Simulation summary

W3B (Cmcm), (010) facet, 13.8 Å thick
functional: PBEsol
work function φ: 5.12 eV

Cu2AgNi (R-3m), (11-20) facet, 5.2 Å thick
functional: PBEsol
work function φ: 4.41 eV

Al3PdTa2 (P6_3/mmc), (10-10) facet, 4.5 Å thick
functional: PBEsol
work function φ: 4.34 eV

RhCr2N (R3m), (11-20) facet, 8.0 Å thick
functional: PBEsol
work function φ: 4.49 eV

Ti2CoGa (P4/mmm), (110) surface, 5.9 Å film
functional: AM05
work function φ: 3.64 eV

BiSnIn3 (C2/m), (001) facet, 10.6 Å thick
functional: r2SCAN
work function φ: 4.04 eV

Y2CuGa (P4/mmm), (110) surface, 9.7 Å film
functional: r2SCAN
work function φ: 3.49 eV

Y3MnAl3Si2 (P-62m), (10-10) surface, 5.9 Å film
functional: PBEsol
remark: not the ground state
work function φ: 3.29 eV

anticotunnite magnesium silicide, (010) facet, 6.3 Å thick
functional: PBEsol
work function φ: 4.25 eV

MnFe2GeN (I4/mcm), (100) facet, 7.7 Å thick
functional: r2SCAN
remark: not the ground state; doubtful
work function φ: 4.04 eV

Rh5Y4Ca (P4/mmm), (110) facet, 7.2 Å thick
functional: r2SCAN
work function φ: 3.72 eV

Al2PSb (R3m), (11-20) surface, 6.2 Å film
functional: PBEsol
work function φ: 5.10 eV

AgNiF2 (R-3m), (11-20) facet, 4.4 Å thick
functional: HISS
remark: doubtful: this k-mesh is coarse for a metal
work function φ: 2.98 eV

SnTe5 (P2/m), (100) facet, 21.9 Å thick
functional: r²SCAN+D3(BJ)-ATM
work function φ: 5.26 eV

Ni8Co4Fe (C2/m), (100) facet, 7.8 Å thick
functional: HSE06
work function φ: 4.25 eV

In4ZrSc5 (P4/mmm), (110) facet, 4.6 Å thick
functional: vdW-DF3-opt1
work function φ: 3.83 eV